DFT results

DFT (r2SCAN) run on CuSnAsS4 (Imma) finished: average net Bader charge per Cu atom = 0.61 e, average net Bader charge per Sn atom = 1.65 e, average net Bader charge per As atom = 0.92 e, average net Bader charge per S atom = -0.80 e